{"formula": "Tl₃Zr₆N₄", "sg": "P6̄m2, #187", "xc": "r2SCAN meta-GGA", "average volume per atom [Å³/atom]": 16.6}
{"formula": "SrSnTe2", "sg": "Pm", "case": "(110) surface", "xc": "r2SCAN meta-GGA", "specific surface energy [J m-2]": 0.25}
{"formula": "TaCo", "sg": "Pm3̄m, #221", "xc": "r2SCAN meta-GGA", "density ρ [g/cm3]": 13.75, "energy relative to the most stable decomposition products [meV atom⁻¹]": -59, "cohesive energy per atom [eV atom⁻¹]": 6.55, "density of states at the Fermi level [per eV per atom]": 0.28}
{"formula": "Hf2Hg3N", "sg": "P-3m1", "xc": "r2SCAN meta-GGA", "formation energy [eV atom⁻¹]": -0.64}
{"formula": "NaBaLaWO₆", "sg": "Pc, #7", "xc": "HSE06 hybrid DFT", "theoretical Eg (direct) [eV]": 4.92, "density ρ [g/cm3]": 6.78, "energy relative to the most stable decomposition products [meV atom⁻¹]": 2}
{"formula": "CsZr₄N₅", "sg": "R3̄m, #166", "xc": "r2SCAN+rVV10", "average volume per atom [Å³/atom]": 14.0}
{"formula": "Mg₃₂InBi₂₆", "sg": "P3̄1m, #162", "xc": "r2SCAN+rVV10", "formation energy [eV atom⁻¹]": -0.25}
{"formula": "β-SnS", "measured": "SnS (Pnma): formation enthalpy -100 kJ/mol (298 K)", "xc": "r2SCAN+rVV10", "formation energy [eV atom⁻¹]": -0.50}
{"formula": "WRu", "sg": "P-3m1", "xc": "r2SCAN meta-GGA", "formation energy [eV atom⁻¹]": 0.17}
{"formula": "Pt₃Cd₇", "sg": "Imm2, #44", "xc": "r2SCAN meta-GGA", "formation energy [eV atom⁻¹]": -0.29}
{"formula": "YNiO₃", "sg": "R3̄, #148", "xc": "r2SCAN+U", "density ρ [g/cm3]": 6.18, "energy relative to the most stable decomposition products [meV atom⁻¹]": 44}
{"formula": "Cs₂PdAuI₅", "sg": "P4/mmm, #123", "xc": "r2SCAN meta-GGA", "shear modulus of elasticity [GPa]": 7, "modulus of elasticity in tension [GPa]": 18}
{"formula": "Ta₂BSb(010) surface", "sg": "Cmcm, #63", "case": "slab: large", "xc": "RPBE", "OH adsorption energy using the revised PBE functional of Hammer, Hansen and Nørskov [eV]": 0.66}
{"formula": "V₃Fe", "sg": "Fm3̄m, #225", "xc": "r2SCAN meta-GGA", "compression modulus [GPa]": 131}
{"formula": "Ti2TaMo2Ru2", "sg": "Pnma", "xc": "r2SCAN meta-GGA", "formation energy [eV atom⁻¹]": -0.52}
{"formula": "CuSi2BN4", "sg": "Pmn21", "case": "Fe on B's site", "xc": "derived from HSE06, and from the study of a defect (r2SCAN, against HSE06's band edges)", "distance of the Fe acceptor transition level from the nearest band edge [eV]": 1.81}
{"formula": "PbGa₈Ti₇O₂₈", "sg": "P1, #1", "xc": "HSE06 hybrid DFT", "formation energy [eV atom⁻¹]": -2.39}
{"formula": "VRe₄B₃(213) surface", "sg": "I4/mcm, #140", "xc": "DFT (PBEsol)", "work function Φ [eV]": 4.82}
{"formula": "Cr22VReO72", "sg": "Pm", "xc": "HSE06 hybrid DFT", "theoretical band gap [eV]": 1.59}
{"formula": "LiGdHg₁₆Be₂Se₂₀(001) surface", "sg": "P4̄, #81", "xc": "r2SCAN+rVV10", "specific surface energy [J m-2]": 0.35}
{"formula": "HoGa2", "sg": "P6/mmm", "xc": "HSE06 hybrid DFT", "density ρ [g/cm3]": 8.16, "energy relative to the most stable decomposition products [meV atom⁻¹]": -49}
{"formula": "GaZrS₃Br", "sg": "R3̄, #148", "xc": "r2SCAN+rVV10", "magnetic moment [μ_B/atom]": 0.00}
{"formula": "Mn3CoSi4", "sg": "R3", "xc": "r2SCAN meta-GGA", "formation energy [eV atom⁻¹]": -0.34}
{"formula": "Ca₃Y₇Ge₆", "sg": "P312, #149", "xc": "r2SCAN meta-GGA", "formation energy [eV atom⁻¹]": -0.87}
{"formula": "Na3NbO4", "sg": "P2/c", "xc": "r2SCAN meta-GGA", "shear modulus of elasticity [GPa]": 50, "modulus of elasticity in tension [GPa]": 124}
{"formula": "TaW3B4", "sg": "Pmm2", "case": "(013) surface", "xc": "r2SCAN meta-GGA", "specific surface energy [J m-2]": 2.77}
{"formula": "LaW4B4", "sg": "P42/n", "case": "(110) surface", "xc": "r2SCAN meta-GGA", "specific surface energy [J m-2]": 1.88}
{"formula": "InGaN₂", "sg": "P4̄m2, #115", "case": "Si_{Ga}", "xc": "a hydrogen-like model (on r2SCAN's band mass)", "remark": "a hydrogen-like estimate", "donor level below the CBM [eV]": 0.01, "min(ET − EV, EC − ET) for the deepest defect level [eV]": 0.01}
{"formula": "ScCu4Zn", "sg": "F-43m", "xc": "r2SCAN meta-GGA", "magnetic moment [μ_B/atom]": 0.00}
{"formula": "BaLaLuRuSiO₃(001) surface", "sg": "P4/nmm, #129", "xc": "r2SCAN meta-GGA", "specific surface energy [J m-2]": 0.72}
{"formula": "La₄₇Ni₁₅InN", "sg": "Cm, #8", "xc": "r2SCAN meta-GGA", "remark": "the magnetic order is undecided", "maximum atomic magnetic moment μ_max [Bohr magnetons]": 0.07, "magnetisation μ0M [T]": 0.01, "modulus of the electron spin polarization P(EF) [%]": 0.00}
{"formula": "Ge₃Ir₂Te₃", "sg": "R3̄, #148", "xc": "r2SCAN+rVV10", "density ρ [g/cm3]": 9.04, "cohesive energy per atom [eV atom⁻¹]": 4.72}